First-principles data

1. otherwise H-covered Si(001)-2×1 with rebonded SB steps, reaction C2H2(g) → C2H2* (addition to dangling bonds; one C atom bonds to each site) at two neighbouring rebonded atoms at a step's foot (bare Si and bare Si), 4.73 nm² cell: RPBE//r2SCAN+rVV10 (remark: not checked against measurements) reaction energy relative to the separated reactants -2.85 eV
2. [Cu(C2H6O7P2)(H2O)3] species in an aqueous medium, square pyramidal, doublet, ligand bound by 2 phosphoryl O, protonated at alcohol O and phosphoryl O ×2; ligand, in any protonation state: 1-hydroxyethane-1,1-diphosphonate: ωB97M-V/SMD//B3LYP-D4 with 12 explicit outer waters total IAO charge on the outer water molecules 0.12 e